DFT results

Formula  System  Method  Remark  Isotropic hyperfine coupling a_iso(¹H) [MHz]  ¹H A-tensor principal value (smallest by absolute value) [MHz]  Middle eigenvalue of the ¹H hyperfine matrix (ordered by magnitude) [MHz]  Largest-magnitude eigenvalue of the ¹H hyperfine matrix [MHz]
a-InGaZnO4 at a low density of 5.53 g/cm³  H atom (neighbours Zn at 1.79 Å (which has 4 O), In at 2.43 Å (5 O); nearest O at 2.14 and 2.25 Å) with the most spin in its sphere at interstitial H (charge 0; as H on metal; nearest metals Zn at 1.8 Å, In at 2.4 Å, Zn at 2.5 Å, In at 2.9 Å and Ga at 3.2 Å)  HSE06 on r2SCAN geometries  a learned potential made the glass; this form is never the stable one in HSE06  1041  1035  1042  1045